When Cu2NiSn in P4/mmm is calculated with r²SCAN, the Fermi-level density of states g(E_F) in the presence of SOC is 0.40 per eV per atom. We ran r²SCAN on Ti2WMoC3 in #8 and found that its Fermi-level density of states g(E_F) in the presence of SOC is 0.34 per eV per atom. We ran r²SCAN on AcFeTh2N5 in I4/mcm and found that its Fermi-level density of states g(E_F) in the presence of SOC is 0.23 per eV per atom. When Pd2Au3Zn in #2 is calculated with r²SCAN, the Fermi-level density of states g(E_F) in the presence of SOC is 0.34 per eV per atom. When Y2AuZn16 in #160 is calculated with r²SCAN, the Fermi-level density of states g(E_F) in the presence of SOC is 0.26 per eV per atom. When Zr2IrZn in #11 is calculated with r²SCAN, the Fermi-level density of states g(E_F) in the presence of SOC is 0.43 per eV per atom and the cohesive energy with SOC is 5.45 eV/atom. We ran r²SCAN on Mg6Pt2Sn in Immm and found that its Fermi-level density of states g(E_F) in the presence of SOC is 0.38 per eV per atom. When Ta6VPt in #200 is calculated with r²SCAN, the Fermi-level density of states g(E_F) in the presence of SOC is 0.82 per eV per atom and the cohesive energy with SOC is 7.13 eV/atom.